Simulation summary

Crystal, Symmetry, Case, Theory, Remark, Result
Zn2Sn2SbAs3, "C2, No. 5", at 300 kelvin, r2SCAN+rVV10, -, lattice thermal conductivity along the a axis within a single 100 nm grain 5.2 W m⁻¹ K⁻¹; phonon thermal conductivity in the b direction inside one 100 nm grain 5.2 W m⁻¹ K⁻¹; lattice thermal conductivity κ_L of an individual 100 nm crystallite along the c axis 5.3 W m⁻¹ K⁻¹
β-MnB, -, -, r2SCAN meta-GGA, -, Mn RMS displacement per axis at 298 K 0.049 angstrom; B RMS displacement per axis at 298 K 0.061 angstrom
Lu6IrO12, "R-3, No. 148", at 300 kelvin, r2SCAN meta-GGA, -, frequency at 50% cumulative lattice thermal conductivity for 100 nm grains 60 cm-1; frequency at 90% cumulative lattice thermal conductivity for 100 nm grains 238 cm-1
c-In2O3, -, p-type transport, HSE06 with spin–orbit coupling, "The holes are so heavy that they may hop rather than move in bands, which the calculation assumes", maximum power factor per unit relaxation time (PF/τ) at 300 K 21 ×10¹⁰ W/(m K² s); maximum power factor per unit relaxation time (PF/τ) at 600 K 26 ×10¹⁰ W/(m K² s); maximum power factor per unit relaxation time (PF/τ) at 900 K 25 ×10¹⁰ W/(m K² s)